Simulation summary

triclinic Sb3O5F3 (space group P1, No. 1) by r2SCAN+D4 -> crystallographic density D_x 5.39 g/cm3, energy above the convex hull of competing phases 29 meV per atom
orthorhombic CdCl2·H2O (space group Pnma, No. 62) by r2SCAN+rVV10 -> crystallographic density D_x 3.48 g/cm3, cohesion energy 3.14 eV atom⁻¹
monoclinic Li2CaPd2O4 (space group C2/m, No. 12) by r²SCAN -> crystallographic density D_x 5.30 g/cm3, energy above the convex hull of competing phases 56 meV per atom, cohesion energy 4.41 eV atom⁻¹
tetragonal Nd2SbTe3 (space group P4_2/nmc, No. 137) by r2SCAN+rVV10 -> crystallographic density D_x 7.28 g/cm3, energy above the convex hull of competing phases 4 meV per atom, DOS at the Fermi level 0.14 per eV per atom
monoclinic Li2SnO3 (space group C2/m, No. 12) by r²SCAN -> crystallographic density D_x 5.03 g/cm3, energy above the convex hull of competing phases -45 meV per atom, cohesion energy 4.55 eV atom⁻¹ [experimental value: Li2SnO3 (β, C2/c): density 4.98 g/cm³ (single crystal, X-ray density, X-ray diffraction)]
tetragonal CuBeSi (space group P4/nmm, No. 129) by r²SCAN -> crystallographic density D_x 4.82 g/cm3, energy above the convex hull of competing phases 198 meV per atom, cohesion energy 4.01 eV atom⁻¹, DOS at the Fermi level 0.22 per eV per atom
orthorhombic PtS2 (space group Pnnm, No. 58) by r²SCAN -> crystallographic density D_x 7.97 g/cm3, energy above the convex hull of competing phases 249 meV per atom, cohesion energy 4.06 eV atom⁻¹, DOS at the Fermi level 0.35 per eV per atom [experimental value: PtS2 (P-3m1): density 7.66 g/cm³ (298 K), cohesive energy 4.25 eV per atom (heats of formation)]
monoclinic PbSnCl4 (space group P2/m, No. 10) by r2SCAN+rVV10 -> crystallographic density D_x 4.29 g/cm3, energy above the convex hull of competing phases 101 meV per atom, cohesion energy 3.21 eV atom⁻¹
trigonal Y2AgI2 (space group P-3m1, No. 164) by GGA-PBE -> crystallographic density D_x 5.05 g/cm3, energy above the convex hull of competing phases 65 meV per atom, cohesion energy 3.55 eV atom⁻¹, DOS at the Fermi level 0.80 per eV per atom
tetragonal SrBeSiO4 (space group I-4, No. 82) by r2SCAN+rVV10 -> crystallographic density D_x 3.61 g/cm3, energy above the convex hull of competing phases 10 meV per atom, cohesion energy 6.37 eV atom⁻¹
hexagonal Ca2Mg3Hg3 (space group P6_3/mcm, No. 193), no spin by r²SCAN -> crystallographic density D_x 5.83 g/cm3, cohesion energy 1.62 eV atom⁻¹, DOS at the Fermi level 0.506 per eV per atom
trigonal SrMg3Sb2H2 (space group P-3m1, No. 164) by r²SCAN -> crystallographic density D_x 3.81 g/cm3, energy above the convex hull of competing phases 171 meV per atom